Calculated properties

- Si(100)-(2×1) surface with every surface dimer terminated by one H per atom, etch step (*Si)2SiCl2 → the surface without it + SiCl2(g) (SiCl2 leaving; once the site has reacted with 1 HCl), 1.18 nm² supercell: RPBE//r2SCAN+rVV10 (remark: r2SCAN+rVV10 missed its lab check on barriers; a spin crossing wasn't calculated; its electronic state is in doubt; the saddle may be that of another motion) E_act 2.20 eV, barrier for the reverse step, starting from the adsorbed products 0.08 eV
- hydroxylated α-cristobalite SiO₂(101) (single silanols, 4.9 OH/nm²), reaction O-H* + SiH3(NSi2H6) → O-SiH2(NSi2H6)* + H2 (first ligand exchange), cell area 1.63 nm²: HSE06-D3(BJ)//r2SCAN+rVV10 (remark: r2SCAN+rVV10 missed its lab check on barriers) E_act (adsorbed reactants → TS) 1.46 eV, energy of the activated complex with the isolated reactants taken as zero 0.80 eV, ΔE‡_rev (adsorbed products → TS) 2.17 eV
- Ru (0001), bare, reaction Hacac → C5H7O2* + H* (by C-H scission; Hacac = acetylacetone (enol)), surface cell area 1.01 nm²: rev-vdW-DF2//r2SCAN+rVV10 (remark: r2SCAN+rVV10 missed its lab check on barriers) surface reaction barrier starting from the adsorbed state 0.03 eV, transition-state level, with the zero of energy at the separated reactants -1.64 eV
- hydrogen-terminated (100) surface of Si₀.₅Ge₀.₅ (2×1 reconstruction, one H per dimer atom), reaction Si-H* + Ti(OiPr)4 → Si-Ti(OiPr)3* + iPrOH (ligand exchange on a hydrogen-ended surface), 1.22 nm² supercell: RPBE//r2SCAN+rVV10 (remark: not checked against measurements; crowded by its periodic images; one random arrangement of the alloy) barrier height referenced to the adsorbed state 1.23 eV, ΔE‡ measured from the infinitely separated reactants 1.76 eV, ΔE‡_rev (adsorbed products) 0.03 eV
- F-terminated amorphous HfO₂ (6.7 F nm⁻²), reaction F* + RuO4 → RuO4F* (bound by one of its O in the place of that F), surface cell area 1.19 nm²: HSE06-D3(BJ)//r2SCAN+rVV10 (remark: r2SCAN+rVV10 missed its lab check on barriers; one patch of a glass that a learned potential made; the slab has a lower form) surface reaction barrier starting from the adsorbed state 1.68 eV, transition-state level, with the zero of energy at the separated reactants 0.78 eV
- amorphous Si₃N₄ with surface densities of 4.3 NH₂ and 4.3 NH per nm², reaction C7H5O2* + H* → C6H6 + CO2* at a full inhibitor layer of benzoic acid (bound by PhCOOH + NH2* → C7H5O2* + NH3; 4.3 per nm²), surface cell area 1.16 nm²: r2SCAN+rVV10 (remark: this method missed its lab check on layers' densities and losses; its edge-sharing tetrahedra may be unusually reactive; one patch of a glass that a learned potential made; the slab has a lower form) ΔE‡ 3.80 eV, ΔE_rxn to the adsorbed products 0.33 eV, ΔE_rxn (separated products) 0.86 eV, product desorption energy 0.53 eV
- bare TiN(100), reaction Ru(tmm)(CO)3 → RuC7H6O3* (in which its C bonds to the surface's N; Ru(tmm)(CO)3 = tricarbonyl(trimethylenemethane)ruthenium), 1.16 nm² cell: rev-vdW-DF2//r2SCAN+rVV10 (remark: r2SCAN+rVV10 missed its lab check on barriers) surface reaction barrier starting from the adsorbed state 0.56 eV, transition-state level, with the zero of energy at the separated reactants -0.48 eV
- Cu (111), bare, reaction SiH3(nBu) → C4H11Si* + H* (by C-H scission; SiH3(nBu) = butylsilane), surface cell area 0.88 nm²: RPBE//r2SCAN+rVV10 (remark: r2SCAN+rVV10 missed its lab check on barriers) surface reaction barrier starting from the adsorbed state 1.45 eV, transition-state level, with the zero of energy at the separated reactants 2.22 eV